{"formula": "a-SiO2 with 4.1 OH/nm²", "case": "reaction O-H* + BCl3 → O-BCl2* + HCl (first ligand exchange), 1.45 nm² surface cell", "xc": "transition-state theory on rev-vdW-DF2//r²SCAN+rVV10", "remark": "r2SCAN+rVV10 missed its lab check on barriers; one patch of a glass that a learned potential made", "log10 of the reaction rate per free site in s⁻¹ from the gas at 1 Torr and 300 °C": 4.5, "log10 of the reaction rate per free site in s⁻¹ from the gas at 1 Torr and 400 °C": 4.0, "log10 of the rate coefficient in s⁻¹ for crossing the barrier out of the adsorbed state at 100 °C": 9.2, "log10 of the rate coefficient in s⁻¹ for crossing the barrier out of the adsorbed state at 200 °C": 10.0, "log10 of the rate coefficient in s⁻¹ for crossing the barrier out of the adsorbed state at 300 °C": 10.5, "log10 of the rate coefficient in s⁻¹ for crossing the barrier out of the adsorbed state at 400 °C": 10.9}
{"formula": "fluorinated m-ZrO2(-111) with 18.0 F/nm²", "case": "ligand transfer F* + AlCl(CH3)2 → Cl* + AlF(CH3)2, which hands Cl to a top Zr atom (originally bonded to 5 F and 3 O), 1.33 nm² surface cell", "xc": "transition-state theory on rev-vdW-DF2//r²SCAN+rVV10", "remark": "r2SCAN+rVV10 missed its lab check on barriers; a higher saddle may lie on the way; the barrier may be largely the molecule's release from another site; the products lie above the transition state; the starting site has a lower form; the surface is metastable, as it has a lower form", "log10 of the reaction rate per free site (s⁻¹) from the gas at 1 Torr and 150 °C": 4.3, "log10 of the reaction rate per free site (s⁻¹) from the gas at 1 Torr and 250 °C": 3.5, "log10 of the reaction rate per free site (s⁻¹) from the gas at 1 Torr and 350 °C": 2.9, "log10 of the unimolecular rate constant in s⁻¹ at 150 °C, adsorbed state to transition state": 4.5, "log10 of the unimolecular rate constant in s⁻¹ at 250 °C, adsorbed state to transition state": 6.1, "log10 of the unimolecular rate constant in s⁻¹ at 350 °C, adsorbed state to transition state": 7.2}
{"formula": "α-AlF3(01-12) at its fivefold-coordinated site", "case": "ligand transfer F* + BBr3 → Br* + BFBr2, which hands Br to a top Al atom (originally bonded to 5 F), 1.92 nm² surface cell", "xc": "transition-state theory on RPBE//r²SCAN+rVV10", "remark": "r2SCAN+rVV10 missed its lab check on barriers; a lower path may exist; the products lie above the transition state", "log10 of the reaction rate per free site (s⁻¹) from the gas at 1 Torr and 150 °C": -8.1, "log10 of the reaction rate per free site (s⁻¹) from the gas at 1 Torr and 250 °C": -6.5, "log10 of the reaction rate per free site (s⁻¹) from the gas at 1 Torr and 350 °C": -5.3}
{"formula": "monolayer MoS2, with one top S in 16 missing", "case": "etch step HF(g) → F (on 1 Mo) + H (on 2 Mo) (HF splitting its H-F bond, starting over Mo and S), 1.40 nm² surface cell", "xc": "transition-state theory on rev-vdW-DF2//r²SCAN+rVV10", "remark": "not checked against measurements", "log10 of the reaction rate per free site in s⁻¹ from the gas phase at 1 Torr and 25 °C": -0.5, "log10 of the reaction rate per free site in s⁻¹ from the gas phase at 1 Torr and 250 °C": 0.9, "log10 of the reaction rate per free site in s⁻¹ from the gas phase at 1 Torr and 600 °C": 1.7, "common logarithm of the rate coefficient in s⁻¹ for crossing the barrier from the adsorbed state at 25 °C": 5.1, "common logarithm of the rate coefficient in s⁻¹ for crossing the barrier from the adsorbed state at 250 °C": 7.6}